K2PbF4 in Pbam; r2SCAN shifted to the HSE06 gap+SOC; real part of the refractive index for E ∥ a at 589 nm 1.59; index of refraction for b-polarized light (589 nm) 1.60; nc(589 nm) 1.61